Computed values

At the r2SCAN+rVV10 level, Cs2LiAlBr6 in Fm-3m shows an electron density of states mass of 0.41 m_e, an effective density of conduction states at 300 K of 6.6e+18 per cm³, a distance to the next conduction band of 2.64 eV, a hole mass of 1.5 m_e, a hole density of states mass of 5.7 m_e and an effective density of valence states at 300 K of 3.4e+20 per cm³. At the r2SCAN+U+rVV10 level, O1-CoO2 shows an electron density of states mass of 9.1 m_e, an effective density of conduction states at 300 K of 6.9e+20 per cm³, a distance to the next conduction band of its spin of 0.84 eV, a hole mass of 1.6 m_e, a hole density of states mass of 3.8 m_e and an effective density of valence states at 300 K of 1.9e+20 per cm³. At the r2SCAN level, SrCePuN3 in P21/m shows an electron density of states mass of 9.0 m_e, an effective density of conduction states at 300 K of 6.8e+20 per cm³, a distance to the next conduction band of its spin of 0.00 eV, a distance to the conduction bottom of the other spin of 0.07 eV, a hole mass of 6.2 m_e and a hole density of states mass of 8.1 m_e. At the r2SCAN level, Na3TmBi2S6 in C2/m shows an electron density of states mass of 1.4 m_e, an effective density of conduction states at 300 K of 4.1e+19 per cm³, a distance to the next conduction band of 0.85 eV, a hole mass of 0.66 m_e, a hole density of states mass of 1.2 m_e and an effective density of valence states at 300 K of 3.2e+19 per cm³.